First-principles data

- SrNiO2 (space group No. 19): DFT-HSE06 calculated energy gap 3.81 eV
- Mg3SiO (space group No. 15): r2SCAN+rVV10 net magnetization 0.00 Bohr magnetons per atom
- Mg10Zn10W6ON24Te (space group No. 143): an optimally tuned hybrid (PBE-based) tuned amount of Fock exchange in the short range 33.4 %, quadratic spread of the Wannier function used to tune the functional 2.86 Å²
- SrCoAl (space group No. 129): DFT-r2SCAN calculated density 4.04 g/cm³, decomposition energy (negative if stable) 262 meV per atom, E_coh 3.47 eV per atom, N(EF) 0.45 per eV per atom
- SrCa3Se4 (space group No. 65): r2SCAN+rVV10 heat of formation -2.34 eV per atom
- Ba2Ti3TaAs4O2 (space group No. 65): DFT-PBEsol bulk modulus B0 86 GPa
- NiPtZn2 (space group No. 123): DFT-r2SCAN calculated density 12.39 g/cm³, decomposition energy (negative if stable) 32 meV per atom, E_coh 3.74 eV per atom, N(EF) 0.27 per eV per atom
- CsTa3W6Si18N36 (space group No. 187): DFT-r2SCAN average volume per atom 13.5 Å³/atom
- NiWN2 (space group No. 194), isolated O solute atom: DFT-r2SCAN heat of solution of oxygen on the nitrogen sublattice -1.49 eV, heat of solution of oxygen on the nitrogen sublattice at the solubility limit 1.15 eV, ΔV per O-for-N substitution 1.0 Å³
- AgPd7O12 (space group No. 10): DFT-r2SCAN bulk modulus B0 194 GPa
- Hf9Si8N16 (space group C2/m): DFT-PBEsol bulk modulus B0 168 GPa
- BaTa2MoO6 (space group No. 189): DFT-r2SCAN heat of formation -2.77 eV per atom